Calculated properties

trigonal Al3Pd2 in P-3m1, Al_Pd-V_Pd pair / RPBE (remark: not checked against measurements) / binding energy of the complex (Pd vacancy and Al on Pd's site, isolated defects minus complex) 0.20 eV
Be-doped rock-salt MgO (4 Be replacing Mg in 16 formula units), single quasi-random structure, (111) layer under +1% equibiaxial strain, sp. gr. P1 / r2SCAN+rVV10 (remark: not checked against measurements; for one orientation of the dopants) / O contribution to the valence band maximum 0.97 / fraction of O character at the bottom of the conduction band 0.51 / fraction of Mg character at the bottom of the conduction band 0.34 / fraction of Be character at the bottom of the conduction band 0.15
aqueous SiH2(OH)-PH2, before any attack on the bond shown by the dash / ωB97M-V/SMD//B3LYP-D4 / Wiberg bond order between the central Si and the leaving P 0.98 / q_IAO(central Si) 1.01 e / leaving P atom charge (IAO) -0.17 e / HOMO energy -9.436 eV / LUMO level (possibly a diffuse orbital) 1.012 eV
free pair of neutral titanium and selenium atoms, lowest electronic state found, relative to the separated-atom limit / scalar-relativistic LDA (remark: not checked against measurements) / potential energy of interaction with the atoms 0.6 Å apart 707.0 eV / potential energy of interaction with the atoms 0.7 Å apart 428.9 eV / potential energy of interaction with the atoms 0.8 Å apart 271.4 eV / potential energy of interaction with the atoms 0.9 Å apart 172.6 eV / potential energy of interaction with the atoms 1 Å apart 109.3 eV / potential energy of interaction with the atoms 1.1 Å apart 68.61 eV
cubic Rh (elemental rhodium) in Fm-3m, Cu solute atom at an Rh lattice site, coherent TB on (111), / RPBE on r2SCAN geometries (remark: not checked against measurements) / ΔE_seg (site adjacent to the fault plane, nearest position, negative = segregation favored) -0.071 eV
Ruddlesden–Popper (RP) compound Sr3Ti2O7, (001) film at -3% biaxial strain, space group Ccce, the ideal Ruddlesden-Popper cell's axes a ≤ b / PBEsol on r2SCAN+rVV10 geometries (remark: not checked against measurements) / a-axis Born effective charge averaged over the Sr atoms 2.45 e / mean Born charge of strontium in the b direction 2.45 e / average c-axis Born charge of strontium 2.69 e / a-axis Born effective charge averaged over the Ti atoms 7.34 e / mean Born charge of titanium in the b direction 7.34 e / average c-axis Born charge of titanium 5.44 e
Si on Zr's site in a stack of orthorhombic Hf0.5Zr0.5O2 between TiN(111) electrodes with 5.6 more O per nm², 3.2 Å from the electrode's outer plane at interface 2, in the orthorhombic Hf0.5Zr0.5O2, at a site bonded to 6 O, 6.3×10¹³ per cm² / LAK (remark: one site in one model) / ΔN_Bader of the electrode due to the defect (positive for electrons gained) 0.02 / q_B(Si), the net Bader charge 3.34 e
Sb on the Si site at the coincidence interface between B20 CoSi(001) and O-terminated α-quartz SiO2(0001), 1 solute per 1.54 nm², 8:7 surface unit cell match, twist angle 0°, SiO2 strain 2.9% and 1.8% / DFT-PBEsol (remark: not checked against measurements; an idealized interface, with no sites tried inside the SiO2; the partner has distorted; the host has moments that may be an artifact; the interface was relaxed in a higher electronic state) / E_seg,min (from a substitutional site in bulk CoSi, negative if bound) -1.76 eV
the reaction HCHO* → CH2* + O* on Ru(0001) precovered with 1.9 (EtCp) per nm², 1.59 nm² cell / harmonic transition-state theory on r2SCAN+rVV10//rev-vdW-DF2 (remark: the same calculation in rev-vdW-DF2 missed its lab check on clean surfaces' barriers; any barrier to entering the layer is left out) / log₁₀ of the reaction probability per gas-surface collision at 300 °C, without blocking by the layer 0.0
O vacancy near the amorphous HfO2/amorphous In2O3 interface, a-HfO2 side, 3.0 Å from interface 2, site with 3 Hf nearest neighbors / TASK (remark: one site in one model; shallow levels aren't counted; a lower structure may be missing) / most stable charge state over the full E_F range of the a-In2O3 bandgap 2 e
thulium-doped tetragonal Hf0.5Zr0.5O2 (space group P42/nmc) with Tm on 18.8% of its cation sites and compensating vacancies on 4.69% of its O sites, no applied stress, one SQS realization with cell contents Hf13Zr13Tm6O61 / DFT (LDA) (remark: the same calculation in r2SCAN+rVV10 missed its lab check; nearer to cubic than to tetragonal) / direction-averaged clamped-strain static permittivity 31.1 / smallest principal static relative permittivity, strain-clamped 27.3 / middle eigenvalue of the static dielectric tensor at fixed strain 32.5 / ε_max^S (static, largest principal value) 33.5
gaseous GaF(OH)2, name: fluorodihydroxogallium / binary-encounter-Bethe (BEB) theory on Hartree-Fock orbitals with an ωB97M-V threshold (remark: not checked against measurements) / peak value of the total electron ionisation cross-section Q_ion 6.84 Å² / peak position of the electron-impact ionization cross section 107 eV
the reaction MoHCp(CO)3* + O* → MoH(CO)3* + cyclo[CH(O)CHCHCHCH]* on Mo(110) / RPBE//rev-vdW-DF2 (remark: only an estimate, as no saddle converged) / reaction barrier referenced to the separately adsorbed reactants 3.66 eV
gas-phase reaction Hf(OMe)3(OtBu) → Hf(OH)(OMe)3 + Me2C=CH2 / transition-state theory on PBE0-D3(BJ) (remark: not checked against measurements) / log10 of the first-order rate coefficient at the high-pressure limit, in s⁻¹, at 200 °C -14.0 / log10 of the first-order rate coefficient at the high-pressure limit, in s⁻¹, at 300 °C -9.2 / log10 of the first-order rate coefficient at the high-pressure limit, in s⁻¹, at 400 °C -5.7
fluorinated monoclinic ZrO2(-111), with 18.0 F per nm², reaction Zr* + F* + H(Me2amd)(g) → Zr(Me2amd)* + HF(g) (Me2amd = N,N'-dimethylacetamidinate) at a top Zr atom (originally bonded to already come out onto the surface, 6.4 Å from its site, and has 6 F), in a rebuilt form of the surface, 1.33 nm² cell / HSE06-D3(BJ)//r2SCAN+rVV10 (remark: not checked against measurements; includes a rearrangement of the surface; the surface has many rebuilt forms, and lower ones may exist; the surface is metastable, as it has a lower form) / reaction energy of the ligand uptake step -0.34 eV
SF4 adsorbed on the hydroxylated anatase TiO2 (001) surface (4.7 terminal OH nm⁻²), intact molecule, surface coverage 0.78 nm^-2 / r2SCAN+rVV10 (remark: the real surface's reconstruction is left out; at best metastable, as a reacted form is lower in r2SCAN+rVV10) / shortest O-H···F hydrogen bond length, from surface H to acceptor F 1.96 Å / largest S-F bond length change upon adsorption 0.063 Å